Computed values

[r²SCAN] hexagonal tin dioxide (SnO2) (P6_422) (remark: doubtful): hole mass (harmonic mean over directions) = 6.444 m_e
[PBE+D3(BJ)] epsilon-InSe (P-6m2), sheet, 1 layer: hole mass (harmonic mean over directions) = 3.567 m_e